First-principles data

Sn$_{2}$Re$_{2}$Se$_{5}$Te$_{3}$ (space group P3m1), 2 GPa by rev-vdW-DF2 -> volume 23.9 Å³/atom
SiGeO4 (space group Cmmm) by r2SCAN meta-GGA -> volume 8.5 Å³/atom
Pb$_{4}$Zn$_{2}$S$_{3}$Se$_{3}$ (space group C2/m) by DFT (PBEsol) -> volume 23.9 Å³/atom
SbAlCl$_{6}$ (space group C2/m), +0.5% biaxial strain parallel to (010) by CHGNet 0.3.0+D3(BJ) (machine-learned potential) -> volume 27.8 Å³/atom
Ti$_{6}$CoPt (space group I4/mmm) by r2SCAN meta-GGA -> volume 15.6 Å³/atom
Lu$_{2}$Mo$_{2}$C$_{3}$ (space group C2/m), +1.5% biaxial strain parallel to (001) by PET-OMat-S (machine-learned potential) -> volume 14.5 Å³/atom
BaO (barium oxide) (space group P6$_{3}$mc) by r2SCAN meta-GGA -> volume 24.3 Å³/atom
Ruddlesden–Popper Sr$_{3}$V$_{2}$O$_{7}$ (space group I4/mmm), 3 GPa by CHGNet 0.3.0 (machine-learned potential) -> volume 12.7 Å³/atom